Gd–Ti co-doped polar o-phase ZrO2 (Pca2_1) with Gd on 6.25% and Ti on 3.12% of cation sites, compensated by vacancies on 1.56% of O sites, stress-free, single Zr29Gd2TiO63 special quasirandom structure, lowest-barrier path found without constraints for polarization reversal in 32 formula units / HSE06 on r²SCAN+rVV10 geometries (remark: not checked against measurements) / ferroelectric switching barrier: 13.3 meV per formula unit